Calculated properties

formula  symmetry  case  method  cubic forces at classical thermal displacements percent of harmonic  four phonon percent of heat carrying phonons scattering
Ca5SrTe6  C2/m  600 K  r2SCAN+rVV10  28  16